First-principles data

compound, space group, system, theory, E(ε) − E(0) [meV atom⁻¹], ⟨σ_∥⟩ (tension positive) [GPa]
RbYOTe, Pmm2, -1.5% biaxial strain in the (001) plane, PET-OMat-S+D3(BJ) (machine-learned potential), 2.382, -0.782